Simulation summary

The (10-10) face of CaPd4Ga2Al intermetallic in R-3m (6.2 Å film) was studied in hybrid DFT (HSE06), where its density of states within about 0.2 eV of the Fermi level equals 0.382 states/eV per atom.
Within vdW-DF3-opt2, a film, in (10-10) orientation, of CO2Zr6 (about 15 Å thick (on the ordered crystal's own axes)) is found to have a density of states within about 0.2 eV of the Fermi level of 0.847 states/eV per atom.
A film, in (11-20) orientation, of MgSc2Au4In intermetallic (about 12 Å thick ({110} on the underlying cubic axes), with Ga for the outermost In) was studied in DFT (r2SCAN), where its density of states within about 0.2 eV of the Fermi level equals 0.495 states/eV per atom.
Within r2SCAN+rVV10, the (11-20) surface of FeNi6 in R-3 (9.8 Å film) is found to have a density of states within about 0.2 eV of the Fermi level of 0.997 states/eV per atom, a spin polarisation near the Fermi level of -69.99 % and a largest spin moment on one atom of 3.214 μB.
The (11-20) face of Nb4AuAlC2 (niobium gold aluminum carbide) in P-6m2 (7.8 Å film) was studied in BEEF-vdW, where its density of states within about 0.2 eV of the Fermi level equals 0.630 states/eV per atom.
The (11-20) face of Mg4Pt2GaSi (magnesium platinum gallium silicide) in P-6m2 (10.8 Å film) was studied in DFT-PBEsol, where its density of states within about 0.2 eV of the Fermi level equals 0.278 states/eV per atom.
Sr2P (strontium phosphide) in R-3m was studied in optB88-vdW, where its density of states within about 0.2 eV of the Fermi level equals 0.499 states/eV per atom and its mean Fermi velocity equals 3.618 10⁵ m/s.
Within rMS-RPBEl, the (001) face of C2OTi6 in P42/mnm (9.2 Å film) is found to have a density of states within about 0.2 eV of the Fermi level of 0.788 states/eV per atom.
The (110) face of TaRhAl2 intermetallic in P4/mmm (16.5 Å film) was studied in DFT-PBEsol, where its density of states within about 0.2 eV of the Fermi level equals 0.451 states/eV per atom.
The (110) face of GeRu3Si2 in P4/mmm (6.2 Å film) was studied in DFT (r2SCAN), where its density of states within about 0.2 eV of the Fermi level equals 0.577 states/eV per atom.
The (110) face of Ir2AuZn3 intermetallic in P4/mmm (4.4 Å film) was studied in hybrid DFT (HSE06), where its density of states within about 0.2 eV of the Fermi level equals 0.599 states/eV per atom.
The (100) face of LaNNi2Sb in Cmcm (5.6 Å film) was studied in MGGAC, where its density of states within about 0.2 eV of the Fermi level equals 0.771 states/eV per atom.
Within DFT (LDA), the (100) surface of Nb2Co2In in P4/mbm (14.0 Å film) is found to have a density of states within about 0.2 eV of the Fermi level of 0.863 states/eV per atom.
Within DFT (r2SCAN), the (110) face of Ti2MoMn3 intermetallic in P4/mmm (8.3 Å film) (remark: doubtful) is found to have a density of states within about 0.2 eV of the Fermi level of 0.911 states/eV per atom, a spin polarisation near the Fermi level of -25.02 % and a largest spin moment on one atom of 3.161 μB.
A film, in (110) orientation, of Ag3Al7 intermetallic (about 12 Å thick ({551} on the underlying cubic axes)) was studied in DFT-PBEsol, where its density of states within about 0.2 eV of the Fermi level equals 0.383 states/eV per atom.
Within DFT-PBEsol, the (001) face of Al2VO5 (aluminum vanadium oxide) in Cmcm (14.3 Å film) is found to have a density of states within about 0.2 eV of the Fermi level of 0.221 states/eV per atom, a spin polarisation near the Fermi level of 100 % and a largest spin moment on one atom of 0.988 μB.
A film, in (010) orientation, of Mg3In2Ga intermetallic (about 14 Å thick ({110} on the underlying tetragonal axes)) was studied in hybrid DFT (HSE06) (remark: doubtful), where its density of states within about 0.2 eV of the Fermi level equals 0.348 states/eV per atom.
The (111) face of HoTl3 intermetallic in Pm-3m (10.8 Å film) was studied in DFT-PBEsol, where its density of states within about 0.2 eV of the Fermi level equals 2.140 states/eV per atom and its largest spin moment on one atom equals 3.461 μB.
AgCu2Al4 intermetallic in I4mm was studied in WC, where its density of states within about 0.2 eV of the Fermi level equals 0.335 states/eV per atom.
Y3GaSe2 (yttrium gallium selenide) in Immm was studied in DFT-PBEsol, where its density of states within about 0.2 eV of the Fermi level equals 0.229 states/eV per atom.
The (001) surface of WPd4 in I4/m (3.8 Å film) was studied in WC, where its density of states within about 0.2 eV of the Fermi level equals 1.089 states/eV per atom.
Within DFT (r2SCAN), the (100) face of ZrAu2 intermetallic in I4/mmm (8.9 Å film) is found to have a density of states within about 0.2 eV of the Fermi level of 0.587 states/eV per atom.
Within DFT (r2SCAN), the (110) surface of ScTa4Fe5 in P4/mmm (8.6 Å film) is found to have a density of states within about 0.2 eV of the Fermi level of 0.830 states/eV per atom, a spin polarisation near the Fermi level of 5.12 % and a largest spin moment on one atom of 2.376 μB.
Within DFT (r2SCAN), the (010) face of SrAg2InGa intermetallic in Imm2 (6.7 Å film) is found to have a density of states within about 0.2 eV of the Fermi level of 0.429 states/eV per atom.